Computed values

We ran r2SCAN on the Au-In-Ga compound Au8InGa2 [C2/m, monoclinic] and found that its Re εr at 633 nm wavelength is -17 and its imaginary dielectric function ε2(633 nm) is 19. When defect stannite zinc indium selenide is calculated with r2SCAN+rVV10, the shear modulus is 20.3 GPa, the E is 51.8 GPa, the Poisson ratio is 0.28, the theoretical density is 5.39 g/cm3, the incompressibility K is 39.2 GPa and the universal anisotropy index A^U is 1.2. Measurements on ZnIn2Se4 (defect chalcopyrite, I-4) find a density of 5.36 g/cm³ (298 K). We ran HSE06 on YbAlAsO [Pmc21] and found that its calculated minimum vertical gap between the valence and conduction bands is 1.46 eV, its bandgap calculated with spin–orbit coupling (SOC) is 0.94 eV and its calculated minimum direct band gap with spin-orbit coupling is 1.00 eV. We ran r2SCAN on the Pt-Cu-Sn compound PtCu2Sn8 [C2/m, monoclinic] and found that its density of states at the Fermi level is 0.31 per eV per atom.